Calculated properties

[PBEsol on HSE06 geometries] cubic indium oxide, Tc on the In site (TcIn), charge +1, spin 3/2, on the In site with 6 O at a mean 2.18 Å, about S6 symmetry, nucleus: In with 6 O at 2.12 to 2.22 Å, 3.84 Å from the atom with the most spin, mean of 6 alike (remark: the isotropic part lacks core polarization): ¹¹⁵In isotropic hyperfine constant = 14.6 MHz, axial component of the ¹¹⁵In hyperfine tensor, (A∥ − a_iso)/2 = 0.77 MHz
[r²SCAN ΔSCF on r²SCAN+rVV10 geometries] bare bixbyite Y2O3(111), O atom (bonded to H and C, and to Y of the surface) of intact adsorbed HCOOH, coverage 0.52 per nm² (remark: its lab check passed, but had no case like this; at best metastable, as a reacted form is lower): O 1s BE (vs. E_vac of the adsorbate-free surface, one-point calibration to experiment) = 537.42 eV, E_B(O 1s) − E_B(substrate O 1s) = 3.61 eV, O 1s XPS shift due to initial-state effects, measured from the substrate's own peak = 2.05 eV, final-state contribution to the O 1s core-level shift relative to the substrate peak = 1.56 eV
[DD-PBE0 on HSE06 geometries] zinc blende Si₀.₅Ge₀.₅, B-F pair (B_Si–Fᵢ), an ordered alloy, charge -1, spin 1/2, about C3v symmetry, nucleus: Si with 4 Ge at 2.40 to 2.41 Å, 5.97 Å from the atom with the most spin, mean of 6 alike (remark: this charge is never the stable one; probably depends on the cell's size): integrated spin magnetization in the atom's Voronoi volume = 0.008 electrons
[B2GP-PLYP-D3(BJ)//ωB97X-D3(BJ)] gaseous Mo(C2Me2)(CO)5, name: (2-butyne)pentacarbonylmolybdenum (remark: not checked against measurements): first vertical ionization energy = 7.70 eV, AIE = 7.36 eV, AEA (anion consists of loosely bound fragments) = 0.87 eV, anion VDE (anion is a weakly bound complex of fragments) = 1.78 eV
[binary-encounter-Bethe (BEB) theory on Hartree-Fock orbitals with an ωB97M-V threshold] gaseous SiH2(NHtBu)2, name: bis(tert-butylamino)silane (BTBAS) (remark: this method missed its lab check): total electron-impact ionization cross section at the peak = 28.9 Å²
[r²SCAN+rVV10] Sn_5 on single-layer MoSe₂, lowest in energy among the heaped or upright isomers: minimum Sn–Sn distance within the cluster = 2.82 Å, minimum distance to surface Se atoms = 3.06 Å, Bader charge transfer from the cluster to the support (positive when the cluster loses electrons) = 0.19 e, μ_spin(cluster), Hirshfeld = 0.0 Bohr magnetons, energy to detach the cluster from the support with its shape held frozen (positive if bound) = 0.89 eV
[DFT-HSE06] monoclinic ZrO2 in P21/c, Cl on O's site next to Sc on Zr's site, charge -1, spin 1/2, on the O site with 3 Zr at a mean 2.09 Å, about C1 symmetry, nucleus: Zr with 7 O at 2.05 to 2.30 Å, 3.29 Å from the atom with the most spin (remark: hardly checked against measurements for such a metal; much of the isotropic part may be the PAW potential's error; the isotropic part is numerically unsure by about 3 MHz; the orbital term is left out, and may be large; the isotropic part lacks core polarization): isotropic ⁹¹Zr HFCC = 5.79 MHz
[DFT-PBEsol] one Co atom adsorbed on the Cu(110) slab with an applied equibiaxial tensile strain of 1.5% (remark: the same calculation in r2SCAN+rVV10 missed its lab check on metal adatoms; the adatom is metastable, as it's lower once it enters or rearranges the surface): adsorption energy relative to the free atom (negative = bound) = -4.142 eV
[DFT-r2SCAN] amorphous InGaZnO_x (In/Ga/Zn molar ratio 1/2/1), In atom (bonded to 5 O; to 6 O without the defect; 2.20 Å from the defect) at an O vacancy holding two H (charge +2; as one H on metal and a hydroxyl; the missing O was bonded to 2 In, 1 Ga and 1 Zn; nearest metals Zn at 2.0 Å, In at 2.2 Å, In at 2.3 Å, Ga at 2.5 Å and In at 3.4 Å) (remark: not checked against measurements; a learned potential made the glass; without the cell's charged background, about 0.2 eV higher per unit of positive charge; with the core hole its sign may differ): initial-state chemical shift of the In 1s binding energy from its mean in the defect-free film = 0.74 eV, change in the atom's initial-state In 1s binding energy on introducing the defect = 1.06 eV
[DFT-HSE06] Si (silicon), substitutional O impurity (OSi), overall spin moment 0 μB when the defect charge is 0, 1 μB when it is -1 (remark: it has rearranged away from the named sites; such barriers missed their lab check, and real ones can be far lower): Marcus barrier for electron capture in charge state 0 = 0.01 eV, Marcus barrier height for hole trapping at the defect with charge -1 = 0.78 eV
[RPBE] diffusion of the pair of substitutional C and a vacancy on Si sites along the coincidence interface of tetragonal MoSi2(110) with Ta-terminated WC-type TaN(0001), 4:9 coincidence cell, rotation angle 0.1°, TaN strained by 2.8% and 2.5% (remark: the same calculation in r2SCAN missed its lab check; an idealized interface; may be too low, as the bulk's cell is small): migration barrier in the easiest direction minus the bulk's, plus the segregation energy = -2.07 eV
[r²SCAN+rVV10] bare Nb(110), reaction NH3 → NH2* + H* (dissociative adsorption), 1.23 nm² cell: TS bond length of the H–N bond that is cleaved = 1.30 Å, lower bound on the magnitude of the imaginary frequency at the transition state = 1214 cm-1
[a collision-limit estimate on CCSD(T)//PBE0-D3(BJ)] gas-phase reaction NiCl2(NHMe2) → NiCl2 + HNMe2 (remark: not checked against measurements; the program warned about an electronic state): upper limit of log10 k∞ (k∞ in s⁻¹) at 200 °C = 0.8, upper limit of log10 k∞ (k∞ in s⁻¹) at 300 °C = 3.6, upper limit of log10 k∞ (k∞ in s⁻¹) at 400 °C = 5.6
[B2GP-PLYP-D3(BJ)//ωB97X-D3(BJ)] gaseous Co(acac)(CO), name: (acetylacetonato)(carbonyl)cobalt (remark: not checked against measurements; spin-contaminated): negative-ion vertical detachment energy = 0.76 eV
[a mean-field microkinetic model on r²SCAN+rVV10//rev-vdW-DF2 (worse than guessing on published processes)] Mo(N(CH₃)₂)4/SiH₂Cl₂ thermal ALD of Mo₅Si₃ on Si-terminated Mo₅Si₃(110), doses: 10 Pa for 2 s then 100 Pa for 10 s, with 5 s purges (remark: this model missed its lab check; growth from the precursor alone may be false; the model has no sink for the precursor's carbon, so any that stays limits growth; some by-products' volatility is assumed; no growth of Mo5Si3, with solid C favoured; that may be false, as this functional puts deposition too far uphill): net GPC (Mo, 100 °C) = 0.00 atoms/nm², net GPC (Si, 100 °C) = 0.00 atoms/nm²
[DFT-r2SCAN] amorphous In-Ga mixed oxide with a molar In-to-Ga ratio of 3:1, In atom (bonded to 5 O and 1 H; to 5 O without the defect; 1.81 Å from the defect) at an O vacancy holding two H (charge 0; as two H on metals; the missing O was bonded to 3 In and 1 Ga; nearest metals Ga at 2.1 Å, In at 2.2 Å, In at 2.2 Å, In at 2.3 Å and In at 3.6 Å) (remark: such values missed their lab check, which had only other elements; a learned potential made the glass): ¹¹⁵In nuclear quadrupole coupling constant (C_Q) = 276 MHz, asymmetry η_Q of the quadrupole coupling tensor = 0.80
[r²SCAN+rVV10] SiO₂(101) (α-cristobalite, 4.9 single silanols/nm²), band of the bend of OH bonded to Si (mixed with the Si-O stretch of OH bonded to Si; motion of the slab's own bonds; the lower in wavenumber of 2 such; 2 modes per cell) at the reacting site after the step Hf-O-H* + HfCl4 → Hf-O-HfCl3* + HCl (earlier: HfCl4 binds at O-H and loses Cl as HCl, then H2O replaces the grafted group's Cl with OH, releasing HCl (three times)), slab model with a cell area of 1.6 nm² (remark: not checked against measurements; the product may have lower forms): absolute IR intensity A per cell (E-field perpendicular to the surface) = 68 km/mol
[rev-vdW-DF2//r²SCAN+rVV10] β-PbF2(111), reaction Pb* + F* + H2(g) → PbH* + HF(g) at a top Pb atom (originally bonded to 7 F), 1.35 nm² cell (remark: not checked against measurements; may include a rearrangement of the surface): reaction energy of the ligand's uptake = 2.23 eV
[HSE06 ΔSCF on r²SCAN+rVV10 geometries] AlN(101̄0) (clean surface), surface N atom (bonded to 3 Al, and to Zr of the adsorbate; 0.2 Å above the adsorbate-free surface's top heavy atom) beside reacted ZrCp(NMe2)3 (split into C9H17N2Zr (on Al and N) and C2H6N (on Al)), surface coverage 0.59 nm⁻² (remark: its lab check passed, but had no case like this; other products may be lower): N 1s BE (vs. E_vac of the adsorbate-free surface, one-point calibration to experiment) = 401.07 eV, E_B(N 1s) − E_B(substrate N 1s) = -0.05 eV
[DFT-r2SCAN] Zn substituted at the Nb position in non-crystalline Ni₆₀Nb₄₀, averaged over sites (remark: a learned potential made the glass): Q_B(Zn) = -0.01 e, atomic volume of Zn from Bader analysis = 13.8 Å³, magnetic moment of Zn = 0 Bohr magnetons, shortest interatomic distance from Zn = 2.56 Å
[r²SCAN+rVV10] metal-ferroelectric-metal stack of (111)-oriented Pca2_1 Hf₀.₅Zr₀.₅O₂ and Ir(111) electrodes at zero bias, film thickness 10 cation planes, chemically ordered alloy, face-centered cubic iridium strained in-plane to match the film, atomically sharp interfaces, single-domain state, P measured from cubic fluorite (remark: not checked against measurements): out-of-plane E-field in the film (negative if depolarizing) = 0.6 MV/cm
[LAK on r²SCAN geometries] amorphous Ga-Zn mixed oxide with a molar Ga-to-Zn ratio of 1:2, Zn atom (bonded to 4 O; 2.44 Å from the defect) at interstitial H (charge -1; as a hydroxyl; nearest metals Ga at 2.4 Å, Zn at 2.4 Å, Zn at 2.5 Å, Zn at 2.6 Å and Zn at 2.7 Å) (remark: such values missed their lab check; a learned potential made the glass; metals trap two of the electrons, and in HSE06 such forms are almost never as stable as charge +1): zinc-67 quadrupolar coupling C_Q = 31.1 MHz
[r²SCAN+rVV10] initially bare Ag(111), after adsorbing 27.8 O per nm², 0.86 nm² cell (remark: a rebuilt layer, which a real surface needn't reach; the slab may be too thin): average Bader charge of added O bonded to 4 Ag, at least one of which lies more than 0.6 Å above it = -0.99 e, average distance between added O and its bonded Ag neighbors (4 in all, at least one more than 0.6 Å above it) = 2.145 Å
[DFT-r2SCAN] Mn in place of Al at the Σ = 7 (321) symmetric tilt grain boundary (tilt axis [1̄11]) in CsCl-type RuAl, solute on the Al site 1.3 Å away from the interface plane, boundary area of 1.00 nm² per solute atom (remark: not checked against measurements): energy change on moving the solute from a substitutional site in bulk RuAl to the segregation site = 0.06 eV